Relaxed structures from a DFT study of F at the Σ13 (431)[-111] symmetric tilt grain boundary in fcc Cu

They can include metastable forms and reference structures, such as a clean host or a free molecule. Learned potentials proposed many of the starting structures, and made any amorphous part.

A slab (204 Cu and 1 F atoms), relaxed in r2SCAN with the first 30 atoms held:
205
Lattice="8.2576 5.2632 0 -2.0644 10.5264 0 0 0 36.46" pbc="T T F"
Cu -0.029 3.389 15.951
Cu 2.035 8.652 15.951
Cu 4.101 13.914 15.951
Cu 2.105 2.071 16.213
Cu 4.17 7.334 16.213
Cu 6.234 12.597 16.213
Cu 0.033 5.803 16.358
Cu 6.226 5.803 16.358
Cu 2.098 11.066 16.358
Cu -0.005 1.479 17.526
Cu 4.051 5.285 17.508
Cu 2.059 6.742 17.526
Cu -0.078 10.548 17.508
Cu 6.115 10.548 17.508
Cu 4.125 12.004 17.526
Cu 4.105 2.859 17.551
Cu 1.799 4.215 17.596
Cu -0.025 8.122 17.551
Cu 6.169 8.122 17.551
Cu 3.864 9.479 17.596
Cu 5.928 14.742 17.596
Cu 0.005 5.762 18.693
Cu 6.199 5.762 18.693
Cu 2.071 11.025 18.693
Cu 2.086 2.026 18.859
Cu 4.151 7.29 18.859
Cu 6.215 12.553 18.859
Cu -0.052 3.346 19.14
Cu 2.012 8.609 19.14
Cu 4.077 13.871 19.14
Cu 4.17 4.811 6.498
Cu 0.041 10.074 6.498
Cu 6.234 10.074 6.499
Cu 0.015 3.4 6.795
Cu 2.079 8.664 6.795
Cu 4.144 13.927 6.796
Cu 2.07 1.974 7.094
Cu 4.134 7.237 7.094
Cu 6.198 12.501 7.095
Cu 0.016 5.821 7.392
Cu 6.209 5.821 7.391
Cu 2.08 11.084 7.392
Cu 2.071 4.393 7.723
Cu 4.135 9.656 7.723
Cu 6.199 14.919 7.723
Cu 4.126 2.948 8.059
Cu -0.003 8.211 8.06
Cu 6.191 8.211 8.059
Cu 0 1.537 8.403
Cu 2.064 6.8 8.402
Cu 4.128 12.064 8.403
Cu 4.125 5.416 8.815
Cu -0.004 10.679 8.815
Cu 6.19 10.679 8.816
Cu 0.013 3.988 9.157
Cu 6.206 3.988 9.157
Cu 2.077 9.251 9.156
Cu 2.073 2.582 9.513
Cu 4.138 7.846 9.513
Cu 6.202 13.109 9.513
Cu 0.024 6.425 9.842
Cu 6.217 6.425 9.842
Cu 2.088 11.688 9.843
Cu 2.082 5.009 10.207
Cu 4.146 10.272 10.207
Cu 6.21 15.535 10.207
Cu 4.141 3.582 10.53
Cu 0.012 8.845 10.53
Cu 6.205 8.845 10.53
Cu 0.02 2.17 10.908
Cu 2.084 7.433 10.907
Cu 4.148 12.696 10.907
Cu 4.155 6.024 11.25
Cu 6.219 11.287 11.25
Cu 0.026 11.287 11.25
Cu 0.022 4.594 11.588
Cu 6.215 4.594 11.588
Cu 2.086 9.857 11.588
Cu 2.074 3.184 11.971
Cu 4.139 8.448 11.971
Cu 6.203 13.711 11.971
Cu 0.031 7.028 12.296
Cu 6.224 7.027 12.296
Cu 2.096 12.291 12.297
Cu 0.04 0.353 12.669
Cu 2.104 5.616 12.668
Cu 4.168 10.88 12.669
Cu 4.141 4.178 12.952
Cu 0.012 9.441 12.952
Cu 6.205 9.441 12.952
Cu 0.019 2.778 13.397
Cu 2.083 8.041 13.397
Cu 4.147 13.304 13.397
Cu 2.107 1.383 13.715
Cu 4.172 6.646 13.715
Cu 6.236 11.909 13.715
Cu 0.046 5.195 14.009
Cu 6.24 5.195 14.009
Cu 2.111 10.458 14.009
Cu 2.052 3.8 14.466
Cu 4.116 9.063 14.466
Cu 6.181 14.326 14.466
Cu 0.03 7.641 14.771
Cu 6.223 7.64 14.77
Cu 2.095 12.904 14.771
Cu 0.075 0.946 15.132
Cu 2.139 6.209 15.131
Cu 4.204 11.472 15.132
Cu 4.162 4.747 15.293
Cu 0.032 10.011 15.292
Cu 6.226 10.01 15.293
Cu 4.115 4.692 19.727
Cu -0.014 9.958 19.725
Cu 6.179 9.955 19.723
Cu 0.041 0.891 19.915
Cu 2.105 6.155 19.914
Cu 4.169 11.418 19.915
Cu 0.002 7.591 20.292
Cu 6.196 7.59 20.293
Cu 2.066 12.854 20.295
Cu 2.022 3.751 20.601
Cu 4.086 9.015 20.602
Cu 6.151 14.278 20.605
Cu 0.004 5.144 21.044
Cu 6.197 5.142 21.043
Cu 2.069 10.408 21.045
Cu 2.072 1.326 21.342
Cu 4.137 6.587 21.338
Cu 6.201 11.85 21.336
Cu -0.009 2.721 21.667
Cu 2.054 7.985 21.665
Cu 4.119 13.246 21.669
Cu 4.11 4.126 22.098
Cu -0.018 9.392 22.09
Cu 6.174 9.39 22.087
Cu 0.004 0.299 22.387
Cu 2.068 5.561 22.383
Cu 4.132 10.825 22.386
Cu -0.003 6.976 22.757
Cu 6.191 6.972 22.757
Cu 2.062 12.238 22.763
Cu 2.048 3.132 23.09
Cu 4.111 8.393 23.088
Cu 6.175 13.655 23.089
Cu -0.01 4.539 23.462
Cu 6.182 4.537 23.461
Cu 2.055 9.806 23.465
Cu 4.12 5.967 23.801
Cu -0.006 11.232 23.805
Cu 6.186 11.229 23.798
Cu -0.007 2.12 24.144
Cu 2.054 7.382 24.139
Cu 4.118 12.643 24.145
Cu 4.113 3.524 24.538
Cu -0.016 8.797 24.515
Cu 6.178 8.792 24.51
Cu 2.052 4.955 24.849
Cu 4.116 10.216 24.848
Cu 6.181 15.479 24.848
Cu -0.012 6.367 25.203
Cu 6.182 6.364 25.206
Cu 2.055 11.632 25.222
Cu 2.052 2.524 25.556
Cu 4.11 7.783 25.554
Cu 6.175 13.043 25.554
Cu -0.018 3.938 25.912
Cu 2.044 9.201 25.913
Cu 4.108 14.458 25.911
Cu 4.109 5.354 26.25
Cu -0.014 10.627 26.259
Cu 6.175 10.62 26.252
Cu -0.011 1.516 26.602
Cu 2.053 6.787 26.605
Cu 4.114 12.039 26.603
Cu -0.02 8.188 26.946
Cu 6.17 8.19 26.946
Cu 4.104 2.913 27.016
Cu 2.045 4.345 27.287
Cu 4.103 9.595 27.284
Cu 6.172 14.861 27.284
Cu -0.035 5.767 27.639
Cu 6.16 5.757 27.636
Cu 2.029 11.025 27.68
Cu 2.033 1.898 28.048
Cu 4.097 7.137 28.041
Cu 6.166 12.412 28.056
Cu -0.037 3.301 28.388
Cu 2.037 8.584 28.407
Cu 4.094 13.818 28.389
Cu 4.1 4.75 28.73
Cu -0.028 10.001 28.712
Cu 6.171 9.994 28.726
Cu -0.013 0.905 29.047
Cu 4.126 11.405 29.013
Cu 2.043 6.184 29.052
Cu -0.02 7.597 29.362
Cu 6.172 7.574 29.356
Cu 2.036 12.904 29.471
Cu 2.017 3.784 29.648
Cu 4.122 8.988 29.641
Cu 6.176 14.281 29.65
Cu -0.006 5.176 29.957
Cu 6.205 5.153 29.953
Cu 2.079 10.344 30.046
F 1.857 11.893 31.142

A slab (204 Cu and 1 F atoms), relaxed in r2SCAN with the first 30 atoms held:
205
Lattice="8.2576 5.2632 0 -2.0644 10.5264 0 0 0 36.46" pbc="T T F"
Cu -0.029 3.389 15.951
Cu 2.035 8.652 15.951
Cu 4.101 13.914 15.951
Cu 2.105 2.071 16.213
Cu 4.17 7.334 16.213
Cu 6.234 12.597 16.213
Cu 0.033 5.803 16.358
Cu 6.226 5.803 16.358
Cu 2.098 11.066 16.358
Cu -0.005 1.479 17.526
Cu 4.051 5.285 17.508
Cu 2.059 6.742 17.526
Cu -0.078 10.548 17.508
Cu 6.115 10.548 17.508
Cu 4.125 12.004 17.526
Cu 4.105 2.859 17.551
Cu 1.799 4.215 17.596
Cu -0.025 8.122 17.551
Cu 6.169 8.122 17.551
Cu 3.864 9.479 17.596
Cu 5.928 14.742 17.596
Cu 0.005 5.762 18.693
Cu 6.199 5.762 18.693
Cu 2.071 11.025 18.693
Cu 2.086 2.026 18.859
Cu 4.151 7.29 18.859
Cu 6.215 12.553 18.859
Cu -0.052 3.346 19.14
Cu 2.012 8.609 19.14
Cu 4.077 13.871 19.14
Cu 4.171 4.811 6.499
Cu 0.041 10.074 6.499
Cu 6.235 10.074 6.499
Cu 0.015 3.401 6.796
Cu 2.079 8.664 6.796
Cu 4.144 13.927 6.796
Cu 2.07 1.974 7.096
Cu 4.134 7.237 7.095
Cu 6.199 12.501 7.095
Cu 0.016 5.821 7.392
Cu 6.21 5.821 7.392
Cu 2.08 11.084 7.393
Cu 2.071 4.393 7.723
Cu 4.135 9.656 7.723
Cu 6.199 14.919 7.724
Cu 4.127 2.948 8.059
Cu -0.003 8.211 8.06
Cu 6.191 8.211 8.06
Cu 0 1.537 8.404
Cu 2.064 6.8 8.404
Cu 4.129 12.063 8.403
Cu 4.126 5.415 8.816
Cu -0.004 10.679 8.816
Cu 6.19 10.679 8.815
Cu 0.013 3.988 9.157
Cu 6.206 3.988 9.157
Cu 2.078 9.251 9.157
Cu 2.074 2.582 9.513
Cu 4.138 7.845 9.513
Cu 6.202 13.109 9.513
Cu 0.024 6.425 9.843
Cu 6.217 6.425 9.843
Cu 2.089 11.688 9.843
Cu 2.082 5.009 10.207
Cu 4.146 10.272 10.207
Cu 6.21 15.535 10.208
Cu 4.141 3.582 10.53
Cu 0.012 8.845 10.53
Cu 6.205 8.845 10.53
Cu 0.02 2.17 10.908
Cu 2.084 7.433 10.908
Cu 4.148 12.696 10.907
Cu 0.026 11.287 11.25
Cu 6.22 11.287 11.25
Cu 4.155 6.023 11.25
Cu 0.022 4.594 11.588
Cu 6.216 4.594 11.588
Cu 2.087 9.857 11.588
Cu 2.074 3.184 11.971
Cu 4.139 8.447 11.971
Cu 6.203 13.711 11.971
Cu 0.031 7.028 12.297
Cu 6.225 7.028 12.297
Cu 2.096 12.291 12.297
Cu 0.04 0.353 12.669
Cu 2.104 5.616 12.669
Cu 4.168 10.88 12.668
Cu 4.141 4.178 12.952
Cu 0.012 9.441 12.952
Cu 6.205 9.441 12.952
Cu 0.019 2.778 13.398
Cu 2.083 8.041 13.398
Cu 4.147 13.305 13.397
Cu 2.108 1.383 13.715
Cu 4.172 6.646 13.715
Cu 6.236 11.91 13.715
Cu 0.047 5.195 14.009
Cu 6.239 5.195 14.009
Cu 2.111 10.458 14.009
Cu 2.052 3.799 14.466
Cu 4.117 9.063 14.465
Cu 6.181 14.326 14.467
Cu 0.03 7.641 14.771
Cu 6.224 7.64 14.771
Cu 2.095 12.903 14.771
Cu 0.075 0.946 15.132
Cu 2.14 6.209 15.132
Cu 4.204 11.472 15.13
Cu 4.161 4.747 15.293
Cu 0.033 10.011 15.293
Cu 6.226 10.01 15.293
Cu 4.114 4.693 19.724
Cu -0.014 9.957 19.725
Cu 6.179 9.957 19.724
Cu 0.04 0.892 19.917
Cu 2.105 6.154 19.912
Cu 4.169 11.418 19.915
Cu 0.002 7.59 20.292
Cu 6.196 7.59 20.294
Cu 2.066 12.853 20.294
Cu 2.021 3.75 20.603
Cu 4.086 9.014 20.605
Cu 6.15 14.278 20.602
Cu 0.004 5.144 21.044
Cu 6.197 5.145 21.044
Cu 2.068 10.407 21.044
Cu 2.071 1.324 21.339
Cu 4.136 6.588 21.337
Cu 6.201 11.851 21.339
Cu -0.01 2.721 21.669
Cu 2.055 7.984 21.665
Cu 4.119 13.248 21.668
Cu 4.111 4.127 22.089
Cu -0.019 9.389 22.089
Cu 6.174 9.391 22.087
Cu 0.003 0.297 22.39
Cu 2.068 5.561 22.383
Cu 4.133 10.826 22.385
Cu -0.002 6.974 22.759
Cu 6.19 6.975 22.761
Cu 2.061 12.237 22.76
Cu 2.046 3.128 23.09
Cu 4.111 8.393 23.092
Cu 6.176 13.656 23.09
Cu -0.012 4.54 23.463
Cu 6.185 4.542 23.463
Cu 2.054 9.802 23.463
Cu 4.121 5.967 23.796
Cu -0.009 11.228 23.8
Cu 6.186 11.23 23.802
Cu -0.011 2.116 24.144
Cu 2.056 7.381 24.141
Cu 4.12 12.646 24.145
Cu 4.114 3.532 24.515
Cu -0.017 8.794 24.516
Cu 6.177 8.796 24.515
Cu 2.051 4.953 24.845
Cu 4.116 10.216 24.848
Cu 6.181 15.474 24.863
Cu -0.01 6.367 25.209
Cu 6.18 6.365 25.216
Cu 2.052 11.63 25.208
Cu 2.046 2.516 25.554
Cu 4.112 7.78 25.558
Cu 6.176 13.048 25.558
Cu -0.018 3.934 25.911
Cu 6.179 3.942 25.912
Cu 2.045 9.199 25.912
Cu 4.11 5.362 26.25
Cu -0.024 10.619 26.255
Cu 6.177 10.629 26.259
Cu -0.019 1.507 26.6
Cu 2.055 6.777 26.605
Cu 4.12 12.04 26.604
Cu 4.105 2.931 26.948
Cu -0.02 8.189 26.949
Cu 6.17 8.193 26.946
Cu 2.049 4.34 27.285
Cu 4.111 9.6 27.287
Cu 6.171 14.848 27.34
Cu -0.036 5.758 27.64
Cu 2.024 11.022 27.638
Cu 6.149 5.753 27.675
Cu 2.031 1.885 28.049
Cu 4.093 7.151 28.059
Cu 6.165 12.43 28.069
Cu -0.037 3.304 28.386
Cu 2.035 8.563 28.39
Cu 4.094 13.834 28.365
Cu 4.107 4.751 28.732
Cu -0.033 9.994 28.727
Cu 6.165 10.011 28.73
Cu -0.02 0.919 29.016
Cu 4.106 11.437 29.044
Cu 2.043 6.168 29.054
Cu -0.015 7.58 29.355
Cu 6.155 7.593 29.351
Cu 2.037 12.851 29.35
Cu 2.046 3.752 29.648
Cu 4.107 9.026 29.657
Cu 6.203 14.237 29.771
Cu 0.007 5.155 29.96
Cu 6.171 5.173 30.027
Cu 2.067 10.426 29.954
F 5.202 14.812 31.336

A slab (203 Cu and 1 F atoms), relaxed in r2SCAN with the first 30 atoms held:
204
Lattice="8.2576 5.2632 0 -2.0644 10.5264 0 0 0 36.46" pbc="T T F"
Cu -0.029 3.389 15.951
Cu 2.035 8.652 15.951
Cu 4.101 13.914 15.951
Cu 2.105 2.071 16.213
Cu 4.17 7.334 16.213
Cu 6.234 12.597 16.213
Cu 0.033 5.803 16.358
Cu 6.226 5.803 16.358
Cu 2.098 11.066 16.358
Cu -0.005 1.479 17.526
Cu 4.051 5.285 17.508
Cu 2.059 6.742 17.526
Cu -0.078 10.548 17.508
Cu 6.115 10.548 17.508
Cu 4.125 12.004 17.526
Cu 4.105 2.859 17.551
Cu 1.799 4.215 17.596
Cu -0.025 8.122 17.551
Cu 6.169 8.122 17.551
Cu 3.864 9.479 17.596
Cu 5.928 14.742 17.596
Cu 0.005 5.762 18.693
Cu 6.199 5.762 18.693
Cu 2.071 11.025 18.693
Cu 2.086 2.026 18.859
Cu 4.151 7.29 18.859
Cu 6.215 12.553 18.859
Cu -0.052 3.346 19.14
Cu 2.012 8.609 19.14
Cu 4.077 13.871 19.14
F 5.231 3.93 5.117
Cu 4.146 4.824 6.429
Cu 0.038 10.078 6.507
Cu 6.235 10.07 6.5
Cu 4.174 13.878 6.68
Cu 0.018 3.399 6.805
Cu 2.079 8.673 6.797
Cu 2.07 1.976 7.111
Cu 4.124 7.243 7.109
Cu 6.212 12.493 7.108
Cu 0.015 5.818 7.398
Cu 6.209 5.832 7.433
Cu 2.078 11.087 7.408
Cu 2.079 4.402 7.727
Cu 4.135 9.661 7.73
Cu 6.194 14.905 7.732
Cu 4.128 2.956 8.087
Cu 0.004 8.211 8.065
Cu 6.19 8.214 8.068
Cu 0.001 1.533 8.411
Cu 2.064 6.801 8.403
Cu 4.136 12.08 8.393
Cu 4.12 5.406 8.781
Cu -0.006 10.674 8.821
Cu 6.192 10.673 8.82
Cu 6.206 3.969 9.106
Cu 0.019 3.987 9.162
Cu 2.081 9.248 9.161
Cu 2.074 2.584 9.519
Cu 4.139 7.845 9.521
Cu 6.207 13.105 9.518
Cu 0.027 6.423 9.845
Cu 6.212 6.417 9.848
Cu 2.093 11.687 9.845
Cu 2.083 5.012 10.216
Cu 4.149 10.278 10.207
Cu 6.207 15.531 10.21
Cu 4.147 3.588 10.533
Cu 0.012 8.845 10.535
Cu 6.207 8.842 10.535
Cu 0.019 2.166 10.91
Cu 2.086 7.431 10.908
Cu 4.15 12.698 10.907
Cu 4.154 6.02 11.242
Cu 0.026 11.286 11.252
Cu 6.221 11.286 11.251
Cu 0.021 4.593 11.592
Cu 6.216 4.588 11.574
Cu 2.086 9.858 11.589
Cu 2.076 3.185 11.972
Cu 4.139 8.449 11.972
Cu 6.203 13.71 11.97
Cu 0.033 7.027 12.3
Cu 6.223 7.024 12.297
Cu 2.097 12.293 12.296
Cu 0.039 0.351 12.672
Cu 2.105 5.617 12.675
Cu 4.169 10.88 12.669
Cu 4.144 4.18 12.954
Cu 0.012 9.44 12.956
Cu 6.204 9.44 12.955
Cu 0.019 2.776 13.398
Cu 2.084 8.042 13.396
Cu 4.148 13.305 13.398
Cu 2.107 1.383 13.715
Cu 4.172 6.647 13.713
Cu 6.237 11.909 13.715
Cu 0.047 5.194 14.011
Cu 6.239 5.194 14.005
Cu 2.111 10.459 14.01
Cu 2.054 3.799 14.466
Cu 4.116 9.064 14.47
Cu 6.181 14.325 14.466
Cu 0.031 7.64 14.773
Cu 6.223 7.64 14.771
Cu 2.095 12.904 14.771
Cu 0.074 0.945 15.134
Cu 2.14 6.21 15.134
Cu 4.204 11.473 15.131
Cu 4.162 4.748 15.293
Cu 0.033 10.011 15.294
Cu 6.227 10.01 15.294
Cu 4.113 4.694 19.724
Cu -0.015 9.959 19.724
Cu 6.178 9.956 19.724
Cu 0.039 0.894 19.917
Cu 2.103 6.155 19.914
Cu 4.168 11.419 19.914
Cu 0 7.592 20.291
Cu 6.194 7.591 20.295
Cu 2.065 12.855 20.294
Cu 2.019 3.752 20.605
Cu 4.084 9.016 20.602
Cu 6.148 14.28 20.6
Cu 0.001 5.145 21.044
Cu 6.194 5.146 21.046
Cu 2.065 10.41 21.046
Cu 2.069 1.327 21.339
Cu 4.133 6.589 21.34
Cu 6.198 11.853 21.337
Cu -0.013 2.722 21.669
Cu 2.051 7.987 21.665
Cu 4.116 13.251 21.667
Cu 4.107 4.13 22.091
Cu -0.023 9.392 22.086
Cu 6.17 9.393 22.091
Cu -0.001 0.301 22.388
Cu 2.063 5.564 22.386
Cu 4.128 10.83 22.381
Cu -0.008 6.976 22.756
Cu 6.185 6.977 22.761
Cu 2.057 12.243 22.759
Cu 2.042 3.132 23.093
Cu 4.105 8.397 23.087
Cu 6.17 13.659 23.087
Cu -0.015 4.541 23.464
Cu 6.178 4.545 23.466
Cu 2.049 9.807 23.464
Cu 4.116 5.97 23.804
Cu -0.013 11.233 23.799
Cu 6.18 11.234 23.8
Cu -0.017 2.12 24.145
Cu 2.048 7.386 24.138
Cu 4.113 12.651 24.143
Cu 4.107 3.538 24.521
Cu -0.023 8.798 24.51
Cu 6.17 8.797 24.52
Cu 4.11 10.223 24.842
Cu 2.049 4.957 24.85
Cu 6.174 15.481 24.852
Cu -0.017 6.37 25.203
Cu 6.174 6.368 25.217
Cu 2.045 11.637 25.207
Cu 2.039 2.521 25.559
Cu 4.103 7.789 25.551
Cu 6.169 13.052 25.555
Cu -0.027 3.938 25.914
Cu 6.167 3.947 25.918
Cu 2.039 9.203 25.909
Cu 4.113 5.37 26.265
Cu -0.03 10.623 26.253
Cu 6.167 10.626 26.255
Cu -0.03 1.516 26.602
Cu 2.046 6.784 26.6
Cu 4.108 12.048 26.601
Cu -0.031 8.198 26.946
Cu 4.102 2.936 26.956
Cu 6.159 8.187 26.951
Cu 2.034 4.345 27.286
Cu 4.101 9.613 27.282
Cu 6.15 14.872 27.297
Cu -0.042 5.769 27.636
Cu 2.017 11.025 27.634
Cu 6.15 5.743 27.721
Cu 4.092 7.154 28.049
Cu 6.147 12.416 28.048
Cu 2.02 1.89 28.05
Cu -0.04 3.299 28.391
Cu 2.023 8.566 28.385
Cu 4.09 13.861 28.395
Cu 4.099 4.746 28.713
Cu -0.032 10.012 28.735
Cu 6.162 10.026 28.733
Cu -0.041 0.893 29.019
Cu 2.048 6.175 29.053
Cu 4.1 11.455 29.051
Cu 6.158 7.621 29.329
Cu 2.026 12.845 29.346
Cu -0.021 7.582 29.36
Cu 2.047 3.757 29.647
Cu 4.101 9.03 29.645
Cu 6.193 14.263 29.622
Cu 0.012 5.158 29.953
Cu 2.069 10.426 29.953

A slab (204 Cu atoms), relaxed in r2SCAN with the first 30 atoms held:
204
Lattice="8.2576 5.2632 0 -2.0644 10.5264 0 0 0 36.46" pbc="T T F"
Cu -0.029 3.389 15.951
Cu 2.035 8.652 15.951
Cu 4.101 13.914 15.951
Cu 2.105 2.071 16.213
Cu 4.17 7.334 16.213
Cu 6.234 12.597 16.213
Cu 0.033 5.803 16.358
Cu 6.226 5.803 16.358
Cu 2.098 11.066 16.358
Cu -0.005 1.479 17.526
Cu 4.051 5.285 17.508
Cu 2.059 6.742 17.526
Cu -0.078 10.548 17.508
Cu 6.115 10.548 17.508
Cu 4.125 12.004 17.526
Cu 4.105 2.859 17.551
Cu 1.799 4.215 17.596
Cu -0.025 8.122 17.551
Cu 6.169 8.122 17.551
Cu 3.864 9.479 17.596
Cu 5.928 14.742 17.596
Cu 0.005 5.762 18.693
Cu 6.199 5.762 18.693
Cu 2.071 11.025 18.693
Cu 2.086 2.026 18.859
Cu 4.151 7.29 18.859
Cu 6.215 12.553 18.859
Cu -0.052 3.346 19.14
Cu 2.012 8.609 19.14
Cu 4.077 13.871 19.14
Cu 0.059 0.954 6.17
Cu 4.163 4.808 6.492
Cu 0.024 10.088 6.468
Cu 6.244 10.061 6.488
Cu 0.018 3.373 6.766
Cu 2.072 8.67 6.792
Cu 4.15 13.935 6.782
Cu 2.091 1.991 7.059
Cu 4.127 7.237 7.09
Cu 6.203 12.48 7.089
Cu 0.02 5.808 7.388
Cu 6.204 5.823 7.372
Cu 2.082 11.083 7.391
Cu 2.072 4.394 7.724
Cu 4.137 9.657 7.713
Cu 6.199 14.885 7.729
Cu 4.133 2.949 8.056
Cu 0.003 8.21 8.054
Cu 6.187 8.209 8.054
Cu 2.063 6.799 8.399
Cu 4.133 12.068 8.398
Cu -0.003 1.562 8.487
Cu 4.129 5.415 8.812
Cu 0.011 10.676 8.823
Cu 6.192 10.672 8.807
Cu 2.079 9.25 9.149
Cu 0.018 3.998 9.157
Cu 6.205 3.985 9.161
Cu 2.085 2.586 9.513
Cu 4.138 7.844 9.508
Cu 6.204 13.104 9.51
Cu 0.025 6.424 9.841
Cu 2.093 11.691 9.838
Cu 6.207 6.417 9.853
Cu 2.084 5.01 10.207
Cu 4.148 10.271 10.201
Cu 6.212 15.526 10.213
Cu 4.143 3.583 10.532
Cu 0.013 8.842 10.528
Cu 6.209 8.841 10.524
Cu 0.022 2.173 10.92
Cu 2.084 7.434 10.903
Cu 4.151 12.693 10.908
Cu 6.221 11.282 11.244
Cu 4.153 6.022 11.252
Cu 0.028 11.288 11.255
Cu 0.024 4.595 11.593
Cu 6.216 4.59 11.595
Cu 2.088 9.858 11.582
Cu 2.077 3.186 11.975
Cu 4.141 8.446 11.967
Cu 6.204 13.706 11.972
Cu 0.032 7.026 12.295
Cu 6.225 7.026 12.301
Cu 2.096 12.29 12.293
Cu 0.04 0.35 12.671
Cu 2.105 5.618 12.668
Cu 4.169 10.877 12.667
Cu 0.013 9.44 12.95
Cu 4.142 4.177 12.954
Cu 6.207 9.439 12.95
Cu 0.02 2.777 13.401
Cu 2.084 8.042 13.395
Cu 4.148 13.301 13.398
Cu 2.108 1.383 13.719
Cu 4.173 6.646 13.716
Cu 6.237 11.906 13.712
Cu 0.047 5.195 14.011
Cu 6.239 5.193 14.011
Cu 2.111 10.458 14.007
Cu 2.053 3.8 14.468
Cu 4.117 9.062 14.463
Cu 6.181 14.323 14.466
Cu 0.03 7.64 14.769
Cu 6.224 7.64 14.772
Cu 2.095 12.903 14.769
Cu 0.075 0.943 15.133
Cu 2.139 6.21 15.131
Cu 4.204 11.471 15.131
Cu 4.161 4.746 15.294
Cu 0.033 10.009 15.292
Cu 6.226 10.009 15.292
Cu 4.114 4.693 19.725
Cu -0.013 9.959 19.724
Cu 6.179 9.955 19.724
Cu 0.04 0.893 19.916
Cu 2.105 6.154 19.914
Cu 4.169 11.418 19.914
Cu 0.002 7.591 20.291
Cu 6.195 7.59 20.294
Cu 2.066 12.854 20.294
Cu 2.021 3.751 20.605
Cu 4.085 9.015 20.603
Cu 6.15 14.28 20.598
Cu 0.003 5.143 21.044
Cu 6.197 5.145 21.045
Cu 2.068 10.409 21.046
Cu 2.072 1.326 21.339
Cu 4.136 6.588 21.34
Cu 6.201 11.851 21.337
Cu -0.01 2.72 21.669
Cu 2.054 7.985 21.664
Cu 4.119 13.25 21.666
Cu 4.111 4.128 22.091
Cu -0.019 9.391 22.086
Cu 6.174 9.39 22.09
Cu 0.003 0.298 22.387
Cu 2.067 5.562 22.386
Cu 4.132 10.828 22.381
Cu -0.004 6.974 22.756
Cu 6.189 6.975 22.761
Cu 2.062 12.24 22.76
Cu 2.047 3.13 23.093
Cu 4.11 8.394 23.087
Cu 6.175 13.657 23.086
Cu -0.01 4.538 23.464
Cu 6.183 4.542 23.466
Cu 2.054 9.804 23.465
Cu 4.121 5.967 23.805
Cu -0.008 11.23 23.799
Cu 6.186 11.231 23.8
Cu -0.011 2.117 24.145
Cu 2.053 7.383 24.138
Cu 4.119 12.649 24.142
Cu 4.114 3.535 24.521
Cu -0.016 8.794 24.509
Cu 6.176 8.794 24.519
Cu 4.116 10.219 24.842
Cu 2.055 4.954 24.85
Cu 6.18 15.478 24.851
Cu -0.011 6.366 25.203
Cu 6.181 6.364 25.217
Cu 2.052 11.633 25.208
Cu 2.046 2.517 25.558
Cu 4.109 7.785 25.551
Cu 6.176 13.048 25.555
Cu -0.02 3.934 25.914
Cu 6.174 3.943 25.918
Cu 2.046 9.199 25.91
Cu 4.12 5.366 26.266
Cu -0.023 10.619 26.253
Cu 6.174 10.623 26.255
Cu -0.022 1.512 26.602
Cu 2.053 6.78 26.6
Cu 4.115 12.045 26.601
Cu -0.023 8.194 26.945
Cu 4.109 2.932 26.956
Cu 6.167 8.183 26.951
Cu 2.041 4.34 27.286
Cu 4.109 9.609 27.283
Cu 6.158 14.868 27.297
Cu -0.034 5.764 27.636
Cu 2.024 11.021 27.635
Cu 6.158 5.739 27.72
Cu 2.028 1.885 28.05
Cu 4.1 7.15 28.049
Cu 6.155 12.412 28.048
Cu -0.032 3.294 28.391
Cu 2.032 8.562 28.385
Cu 4.099 13.857 28.396
Cu 4.108 4.742 28.714
Cu -0.024 10.007 28.735
Cu 6.17 10.021 28.733
Cu -0.033 0.889 29.019
Cu 2.056 6.171 29.053
Cu 4.108 11.45 29.051
Cu 6.166 7.616 29.329
Cu 2.034 12.841 29.347
Cu -0.013 7.577 29.36
Cu 2.055 3.753 29.647
Cu 4.109 9.025 29.645
Cu 6.202 14.258 29.622
Cu 0.021 5.153 29.953
Cu 2.078 10.421 29.954
